crystal & space group & system & theory & remark & total magnetic moment per atom [μB/atom] \\
\hline
MnSbS2Br & C2/m & -1% biaxial strain in the (001) plane & HSEsol & - & 1.0 \\
tetragonal Co3Mo2Al & P4/mmm & constrained to the Ti3Mo2Al lattice & HSE06 & - & 1.0 \\
cubic TiCo4Pt & F-43m & -1% (111) biaxial strain & PBEsol & - & 0.9 \\
rhombohedral Mg2Sc3MnS8 & R-3m & at 1 GPa & PBEsol & - & 0.3 \\
orthorhombic Ba3Mn2O5 & Immm & constrained to the Ba3Cu2O5 lattice & HSE06 & - & 0.7 \\
rhombohedral MnRu2Ga & R-3m & -0.75% (10-10) biaxial strain & r2SCAN & - & 0.0 \\
FeSe2I & C2/m & - & PBEsol & - & 0.0 \\
tetragonal Sc2MnAuC & P4/mmm & - & r2SCAN & not the ground state; doubtful & 0.6 \\
orthorhombic CrSCl & Pmmn & +1% (001) biaxial strain & r²SCAN+rVV10 & - & 1.0 \\
MnCo2Pd4Pt & Fmm2 & - & r2SCAN & - & 1.2 \\
orthorhombic RuCrSb2 & Pmc21 & - & PBEsol & - & 0.7 \\
tetragonal FePd4Ni4 & I4/mmm & -1.5% (110) biaxial strain & PBEsol & - & 0.8 \\
tetragonal SmNiRuGe2 & I-4m2 & at 4.5 GPa & HSE06 & - & 1.2 \\
tetragonal Rh2Co3 & I4/mmm & at 6 GPa & WC & - & 1.1 \\
tetragonal MnBeSe2 & P-4m2 & ↑↑ spin arrangement & PBEsol+SOC & - & 1.2 \\
trigonal RbCuScF6 & P312 & constrained to the RbCuAlF6 lattice & HSE06 & - & 0.1 \\